First-principles data

a film of CaAg(001) on Sb₂Te(0001) was studied in r2SCAN+rVV10, where its work of interfacial separation equals 1.62 J m-2, its closest atomic contact across the interface equals 2.76 Å and its contact potential equals -1.23 eV.

P-6m2 TaN(10-10) on P21/c As2Se3(010) was studied in r2SCAN+rVV10 (remark: this method failed a lab check: work of separation), where its work of interfacial separation equals 0.44 J m-2.

Within r2SCAN+rVV10, the lanthanum(111)/strontium hafnate (001) interface (remark: this method failed a lab check: a work of adhesion's change between two substrates) is found to have a work of separation (WoS) of 1.51 J m-2, a work of adhesion Wad (at most 2γ_metal) of 1.51 J m-2 and a contact angle of 40 deg.

Within r2SCAN+rVV10, the platinum(111)/ZrO2-terminated barium zirconate (001) interface (remark: this method failed a lab check: a work of adhesion's change between two substrates) is found to have a work of separation (WoS) of 1.43 J m-2, a work of adhesion Wad (at most 2γ_metal) of 1.43 J m-2 and a contact angle of 109 deg.